Simulation summary

1. fluorine-passivated wurtzite ZnO(10-10) with 11.9 fluorine atoms per nm², ligand transfer F* + ZrCl4 → Cl* + ZrFCl3, which hands Cl to a top Zn atom (originally bonded to 4 F and 1 O), simulation cell with a 1.34 nm² cross-section parallel to the surface: rev-vdW-DF2//r²SCAN+rVV10 (remark: r2SCAN+rVV10 missed its lab check on barriers; a higher saddle may lie on the way; other bonds change too; the surface is metastable, as it has a lower form) barrier height measured from the adsorbed state 0.31 eV
2. wurtzite AlN, complex formed by Si on the Al site and Li on the Al site, charge state -1: DFT-r2SCAN (remark: such values missed their lab check) initial-state chemical shift of the nitrogen 1s binding energy for one atom 1.1 Å from the centre of the defect, referenced to the perfect lattice -0.75 eV, initial-state N 1s ΔBE referenced to the defect-free host (1 atom, distance to defect center 2.4 Å, algebraic minimum over 2 nonequivalent sites at that distance) 0.28 eV, initial-state N 1s core-level shift (CLS, binding-energy scale) from pristine bulk for one atom in the shell 2.4 Å from the defect center, higher in value of the shell's 2 site classes 0.34 eV, initial-state chemical shift of the nitrogen 1s binding energy for one atom 2.5 Å from the centre of the defect, referenced to the perfect lattice -1.67 eV, initial-state chemical shift of the nitrogen 1s binding energy for one atom 2.6 Å from the centre of the defect, referenced to the perfect lattice -1.54 eV, initial-state chemical shift of the nitrogen 1s binding energy for one atom 3.2 Å from the centre of the defect, referenced to the perfect lattice 0.33 eV